Simulation summary

C(CHCH)CHCHCHCHCH ring adsorbed on Ru(101̄1) / r²SCAN+rVV10//rev-vdW-DF2 (remark: the same calculation in rev-vdW-DF2 missed its lab check) / formation energy w.r.t. CH₄(g) + H₂(g) 6.08 eV
nitrogen substituting for oxygen in amorphous InGaZnO₄ with a low density of 5.24 g/cm³, relative to half a molecule each of N₂ and O₂, electron chemical potential at the CBM, O site with original nearest neighbours Zn at 1.86, 1.89 Å and In at 2.05 Å / HISS (remark: a learned potential made the glass; not checked against measurements, and a related check on crystals missed; a single hole may be bound too weakly; one site in one model) / defect formation energy E^f[X^q] for q = 0 4.42 eV
Mo(CH3) adsorbed on Mo(110) / r²SCAN+rVV10//rev-vdW-DF2 (remark: the same calculation in rev-vdW-DF2 missed its lab check) / formation energy, ΔE_form, using solid Mo, CH₄ gas and H₂ gas as references 1.40 eV